Computed values

At the DFT-PBEsol level, cubic BaNbO3 shows a DOS near EF (about ±0.2 eV) of 0.240 states/eV per atom.
According to DFT-PBEsol, HfSe4Ti (I-4m2) (remark: doubtful) has a DOS near EF (about ±0.2 eV) of 0.176 states/eV per atom.
At the rev-vdW-DF2 level, CdI2-type iron(II) bromide (uniaxially strained by +0.5% along [11-20]) shows a DOS near EF (about ±0.2 eV) of 0.950 states/eV per atom, a mean Fermi velocity ⟨vF⟩ of 1.217 10⁵ m/s, a spin polarization ratio near the Fermi energy of -100 %, a largest local spin magnetic moment μ_spin of 3.452 Bohr magnetons, a strain energy of 0.105 meV per atom and a longitudinal stress in uniaxial tension (+) or compression (−) of 0.280 GPa. In experiments on unstrained FeBr2 (P-3m1), the ordered moment is 4.2 μB (for Fe, 4.2 K).
According to DFT-r2SCAN, Al2Ti (Cmmm) (-3.6% (001) biaxial strain, out-of-plane dimension fixed) has a DOS near EF (about ±0.2 eV) of 0.358 states/eV per atom, a strain energy of 39.61 meV per atom and a mean in-plane normal stress in the tension-positive convention of -12.18 GPa.